DFT results

crystal; symmetry; system; method; electron affinity [eV]; lab value
ordered Mg₀.₅Zn₀.₅O; P3m1, trigonal; (112̄0) facet, 4.9-Å-thick slab; DFT-PBE; 3.51; -
rutile stannic oxide; P4₂/mnm, tetragonal; (100) facet, 7.2-Å-thick slab; HSE06@PBE; 6.33; SnO2 (P42/mnm): electron affinity = 4.8 eV